First-principles data

DFT (r2SCAN) predicts that an O atom (bonded to 1 In and 2 Ga; to 3 Ga without the defect; 3.14 Å from the defect) at an O vacancy holding one H (charge +1; as H on metal; the missing O was bonded to 1 In and 2 Ga; nearest metals Ga at 1.8 Å, In at 2.3 Å, Ga at 3.0 Å, Ga at 3.6 Å and Ga at 3.7 Å) in a-InGaO (In:Ga = 1:5) (remark: such values missed their lab check; a learned potential made the glass; includes a lasting rearrangement of the glass; the sign means little, as η is near 1) has a C_Q(¹⁷O) of 4.48 MHz and an EFG asymmetry parameter η of 0.91.